DFT results

* BaGeS2 [Pm]: DFT-PBEsol ΔE$_{f}$ -1.26 eV per atom
* CaZrIr$_{2}$Al [I$\bar{4}$m2, #119]: PET-OMat-S (machine-learned potential) ΔE$_{f}$ -0.75 eV per atom